DFT results

crystal	case	functional	e²qQ/h of ²⁷Al [MHz]	net spin within the atom's Voronoi cell [electrons]
alpha-Al₂O₃	pair made of a Zn-for-Al substitution and an O-site vacancy, charge 0, spin 1/2, about C1 symmetry, nucleus: Al with 5 O at 1.83 to 1.95 Å, 3.09 Å from the atom with the most spin	PBEsol on HSE06 geometries	6.87	0.183
AlN	pair made of a Ga-for-Al substitution and a Zn-for-Al substitution, charge 0, spin 1/2, about Cs symmetry, nucleus: Al with 4 N at 1.87 to 1.90 Å, 1.9 Å from the atom with the most spin, mean of 2 alike	PBEsol on HSE06 geometries	4.27	0.001